Task: estimate the PBEsol result for Pt3Fe3Cu2 in #65 (remark: without LO-TO splitting).
Answer: highest phonon wavenumber at q = 0 (without LO–TO splitting) 248 cm-1

Task: estimate the PET-OMat-S+D3(BJ) (machine-learned potential) result for sulfur(VI) oxide (SO3) in #14 (biaxial ε∥ = +3%, (001) plane).
Answer: E_strained − E_unstrained 3.295 meV/atom and average of the two in-plane principal stresses (tension taken as positive) 1.079 GPa

Q: What does r2SCAN give for Ti3C2 in #164?
A: The atomic volume is 12.1 Å³ per atom.

Task: estimate the LDA result for Ti4FeRh in #123 (-1.5% [110] uniaxial strain, lateral dimensions fixed).
Answer: N(E) within ~0.2 eV of EF 0.849 states/eV per atom

Task: estimate the PBEsol result for ErPS4 in #141.
Answer: calculated energy band gap 0.00 eV

Q: What does r2SCAN give for ordered WGe0.5Sn1.5 in #8?
A: The ΔEf is 0.42 eV atom⁻¹.

Q: What does LDA give for Cu3AsSe4 in #215?
A: The N(E) within ~0.2 eV of EF is 0.427 states/eV per atom.

Task: estimate the HSE06+D3 result for GaBr2I in #12.
Answer: calculated energy band gap 2.86 eV

Task: estimate the LDA result for PtAl in #166.
Answer: N(E) within ~0.2 eV of EF 0.265 states/eV per atom and Fermi-surface average of vF 9.846 10⁵ m/s

Q: What does HSE06 give for L12 TiPd3 (-3.6% [111] uniaxial strain, lateral dimensions fixed)?
A: The N(E) within ~0.2 eV of EF is 0.239 states/eV per atom, the Fermi-surface average of vF is 4.054 10⁵ m/s, the E_strained − E_unstrained is 23.98 meV/atom and the uniaxial normal stress (compression negative) is -14.69 GPa.

Q: What does HSE06 give for GaAl3BAs5 in #160 (R3m ordered phase, 14% dissimilar pairs)?
A: The atomic volume is 21.0 Å³ per atom.

Q: What does HISS give for Ta2TiMoSi4 in #25 (uniaxially strained by +0.5% along [010])?
A: The atomic volume is 15.0 Å³ per atom.

Q: What does r2SCAN give for Y4CdAuZn2 in Pmm2 (+2.25% biaxial strain in the (100) plane, other dimensions held)?
A: The N(E) within ~0.2 eV of EF is 0.742 states/eV per atom, the E_strained − E_unstrained is 10.55 meV/atom and the average of the two in-plane principal stresses (tension taken as positive) is 3.163 GPa.

Task: estimate the SCAN+rVV10 result for GaBN2 in #115 (uniaxially strained by +1% along [110]) (remark: doubtful: the result may have an error that comes from the set-up or the analysis).
Answer: directionally averaged hole effective mass (harmonic mean) 0.562 m₀

Task: estimate the BEEF-vdW result for Hf2SnTe6 in #12.
Answer: N(E) within ~0.2 eV of EF 0.379 states/eV per atom

Task: estimate the PBEsol result for Ru3Co in #71 (remark: doubtful: it relaxed to a cell whose proportions differ from the given one's by over 8%).
Answer: ΔEf 0.38 eV atom⁻¹